First-principles data

With r2SCAN+rVV10, we obtain for the band of the Si-O stretch of OH bonded to Si (mixed with the motion of the slab's own bonds; the lower in wavenumber of 2 such; 2 modes per cell) at the reacting site after the step O-H* + SiMe2(NMe2)2 → O-SiMe2(NMe2)* + HNMe2 on (101) surface of α-cristobalite SiO₂ with 4.9 Q³ silanols/nm² (A_cell = 1.6 nm²) (remark: not checked against measurements; the product may have lower forms) a per-cell infrared absorption intensity for light polarized normal to the surface of 130 km/mol.